Calculated properties

Al(CH₃)₂* → Al(CH₃)* + CH₃* on Al-terminated NiAl(100) by r2SCAN+rVV10//rev-vdW-DF2 (remark: the same calculation in rev-vdW-DF2 missed its lab check) -> E_a from the adsorbed reactant 0.16 eV
SiO₂(101) (α-cristobalite, 4.9 single silanols/nm²), band of the skeletal bend at C bonded to O and Ru (mixed with the skeletal bend at Ru bonded to seven C and O; antisymmetric Ru-C stretch of C bonded to O and Ru; the 2nd highest in wavenumber of 3 such; one mode per cell) at the reacting site after the step O-H* + RuCpEt(CO)2 → O-Ru(C5H5)(CO)2* + C2H6, cell area 1.6 nm² by rev-vdW-DF2 (remark: such values missed their lab check in r2SCAN+rVV10; the product may have lower forms) -> vibrational frequency in the harmonic approximation 515 1/cm
AlN(10-10), with one NH2 on each top Al and one H on each top N, after adsorbing 8.6 HCl per nm², 0.93 nm² cell by r2SCAN+rVV10 (remark: a rebuilt layer, which a real surface needn't reach) -> surface-modification-induced change in vacuum level relative to the electrostatic potential at the slab center 1.14 eV
surface-fluorinated bixbyite Y₂O₃(111) (F coverage: 3.1 atoms/nm²), top Y atom (originally bonded to 3 O and 3 F) carrying 3 HCOO (the surface has 3 F fewer), 1.94 nm² surface cell by r2SCAN+rVV10 (remark: a state may be metastable) -> Bader net atomic charge (NAC) of Y 2.21 e, total Bader charge of the ligands -2.49 e, outward shift of the Y atom -0.10 angstrom, minimum bond length of the Y atom to the surface 2.16 angstrom, no. of Y-surface bonds left 3
A-type La₂O₃, Sr-vacancy pair (Sr_La–V_O), charge 0, spin 1/2, on the O site with 6 La at a mean 2.73 Å, about Cs symmetry, nucleus: O with 4 La at 2.30 to 2.45 Å, 2.3 Å from the atom with the most spin by DD-PBE0 on HSE06 geometries -> isotropic ¹⁷O HFCC -4.79 MHz, anisotropic ¹⁷O hyperfine coupling constant b (A∥ = a + 2b) -0.71 MHz, e²qQ/h for ¹⁷O -0.48 MHz, atomic spin population (Voronoi partitioning) 0.005 electrons
Ti_4 on bare Si(100)-p(2×2) with tilted (buckled) dimers, most stable structure located, not reacted with the substrate by HSE06+D3(BJ)//r2SCAN+rVV10 (remark: the same calculation in r2SCAN+rVV10 missed its lab check; may include a change of the surface itself; an atom lies within the surface; the intact adatom is only metastable; a much lower form may have been missed; the flat form isn't level) -> energy gain per atom on clustering of isolated adatoms (positive if clustering is favourable) 0.19 eV
hydroxylated MgO(111), with 13.1 bridging OH per nm², after adsorbing 4.4 HCl per nm², 0.92 nm² cell by r2SCAN+rVV10 (remark: a rebuilt layer, which a real surface needn't reach) -> initial-state mean Bader charge of the surface oxygen atoms that go on to bond 1 added H -1.43 e, mean Bader charge of surface O bonded to 1 added H, after modification -1.39 e, starting mean length of the surviving O–Mg back bonds at surface O to which 1 added H will be bonded 2.016 angstrom, mean bond distance from surface O carrying 1 added H to its back-bonded Mg neighbours, intact bonds, after modification 2.246 angstrom
CH₃CH₂I(a) → CH₂CH₂I(a) + H(a) on Ru(0001) precovered with 1.3 hexafluoroacetylacetonato ligands/nm², 1.59 nm² cell, hfac: hexafluoroacetylacetonate by RPBE//rev-vdW-DF2 (remark: a reactant or product has no intact minimum; further bonds break past the saddle) -> E_a from the adsorbed reactant 0.26 eV
a single Ta adatom on bare β-Si3N4(0001) by transition-state theory on rev-vdW-DF2 with r2SCAN+rVV10's prefactor (remark: the same calculation in r2SCAN+rVV10 missed its lab check on barriers; the surface is metastable, as it has a lower form) -> adatom hop rate per path along the easy diffusion direction at 25 °C 1.9e-42 s⁻¹, adatom hop rate per path along the easy diffusion direction at 100 °C 1.6e-31 s⁻¹, adatom hop rate per path along the easy diffusion direction at 250 °C 4.5e-19 s⁻¹, adatom hop rate per path along the easy diffusion direction at 400 °C 3.6e-12 s⁻¹
4H-SiC (P63mc), vacancy of C next to interstitial H, on the quasi-cubic site of C, net spin 0 μB at charge +1 and 1 μB at charge 0 by HSE06 + one-dimensional multiphonon theory (remark: other routes probably dominate; such values missed their lab check badly, and real capture can be far faster) -> direct multiphonon-emission cross section for valence-band hole capture at room temperature, q = 0 1.7e-23 cm², direct multiphonon-emission cross section for valence-band hole capture at 150 K, q = 0 7.5e-24 cm², direct multiphonon-emission cross section for valence-band hole capture at 450 K, q = 0 6.9e-23 cm², direct multiphonon rate coefficient for hole capture at room temperature into the defect with initial charge q = 0 1.6e-16 cm³/s, E_a of the hole-capture cross-section σ_p(T) around 300 K (initial charge state q = 0) 0.07 eV
clean (001) face of HfO₂ in the monoclinic phase, surface O atom (bonded to 2 Hf; 0.1 Å below the adsorbate-free surface's top heavy atom) beside intact adsorbed RuCp2, surface coverage 0.95 nm⁻² by r2SCAN on r2SCAN+rVV10 geometries (remark: the surface is metastable, as it has a lower form; a bond of the surface opens) -> atoms-in-molecules (AIM) charge on O in the ground state -1.24 e, Bader charge on O in the core-hole state, including the charge of the hole -0.74 e
MoSi₂ (I4/mmm), interstitial F diffusion, along the fastest axis, which lies in the (001) plane, F₂ pressure of 1 bar, dilute-solution approximation, ignoring compound phases by r2SCAN + harmonic transition-state theory (remark: not checked against measurements) -> log₁₀[Φ/(atoms m⁻¹ s⁻¹)] at 100 °C -21.4, log₁₀[Φ/(atoms m⁻¹ s⁻¹)] at 400 °C -3.7, log₁₀[Φ/(atoms m⁻¹ s⁻¹)] at 800 °C 4.5
the aqueous cleavage of the Si-Cl bond of SiH(SiH3)2-Cl (a cluster model of silicon after a halogen's etch) by HF2⁻, 3 further explicit waters, etchant at 1 mol/L, associative path by DLPNO-CCSD(T)/CBS//B3LYP-D4 plus ωB97M-V/SMD solvation (remark: this method missed its lab check; no saddle was found, so a constrained structure stands in for it) -> Gibbs energy of the Si–Cl cleavage transition state (TS2) at 25 °C measured from the reactants at infinite separation -3.4 kJ mol⁻¹
PtAl₂ (Fm-3m), O in an interstitial position (Oᵢ), P_H₂O = P_H₂ = 1 bar, solid solution only, compounds not considered by PBEsol on rescaled r2SCAN geometries (remark: not checked against measurements; the lowest interstitial has a host atom off its site, which may take a high barrier to reach; in the undisturbed crystal it would dissolve less, bind to vacancies more strongly and perhaps move faster) -> base-10 logarithm of the solid solubility of oxygen at 100 °C in atoms per matrix atom -2.9
Bi₃SbTe₆ (R-3m), Li in an interstitial position (Liᵢ), chemically ordered alloy by r2SCAN+rVV10 with HSE06 band edges (remark: a lower state may be missing; this method missed its lab check) -> q_max (stable charge states) 1 e, q_min (lowest stable charge state) 0.00 e
α-Ga2O3 (R-3c), P on O's site, charge +5, P relaxed off the site, like an interstitial beside a vacancy, no free-carrier scattering, 1e20 defects/cm³ by PBEsol (partly with r2SCAN force constants) + T-matrix and Boltzmann transport (remark: the same calculation in r2SCAN missed its lab check on dopants that give free carriers) -> average phonon-defect scattering rate at 1.5 THz due to the mass difference only 0.012 ns⁻¹, average phonon-defect scattering rate at 2 THz due to the mass difference only 0.036 ns⁻¹, average phonon-defect scattering rate at 3 THz due to the mass difference only 0.18 ns⁻¹, average phonon-defect scattering rate at 4 THz due to the mass difference only 0.37 ns⁻¹, average phonon-defect scattering rate at 6 THz due to the mass difference only 0.46 ns⁻¹, average phonon-defect scattering rate at 8 THz due to the mass difference only 12 ns⁻¹